Simulation summary

## Pca2₁ Hf0.5Zr0.5O2 with Sr on 6.25% and Nb on 12.5% of the cation sites, zero stress, single Hf13Zr13Nb4Sr2O64 SQS, single domain, axis 1 ∥ long axis, axis 3 ∥ P (fluorite reference)
DFT-PBEsol results
remark: not checked against measurements
elastic stiffness C44: 73 GPa
elastic stiffness C55: 69 GPa
elastic stiffness C66: 101 GPa